crystal & space group & system & theory & result \\
\hline
MgRh6P4 & P-6m2 & - & r2SCAN & phonon energy at which the cumulative resistivity at 77 K reaches 50% of its total 12 meV \\
Ag$_2$AlAsSe$_4$ & I$\bar{4}$, no. 82 & - & HSE06 & clamped-ion dielectric permittivity ε(∞) 8.20; refractive index (RI) 2.86; Δn 0.028; R (below E$_g$) 0.233; electronic polarizability 34.9 Å³ per formula unit \\
BaAg$_6$O$_4$ & Pnna, no. 52 & T = 300 K & r2SCAN & phonon frequency below which 50% of the heat is carried 23 cm^-1; phonon frequency below which 90% of the heat is carried 136 cm^-1 \\
Ba6ZrS8 & Fm-3m & at 300 K & r²SCAN+rVV10 & phonon thermal conductivity (κ$_{ph}$) 2.7 W/m-K; phonon thermal conductivity of the isotopically pure crystal 2.7 W/m-K; lattice contribution to the thermal conductivity with 100 nm grains 1.5 W/m-K; thermal diffusivity α (lattice only) 2.2 mm²/s; C$_V$ per unit volume 1.20 MJ/(m³ K); heat-capacity-weighted relative anharmonic linewidth (% of phonon frequency) 2.6 \\